First-principles data

Within r²SCAN, LaSc$_{3}$N$_{4}$ (P4/mmm) is found to have a density of states within about 0.2 eV of the Fermi energy of 0.126 states/eV per atom.

Within LDA, Zn$_{3}$IrAu$_{2}$ (P4/mmm) is found to have a density of states within about 0.2 eV of the Fermi energy of 0.247 states/eV per atom.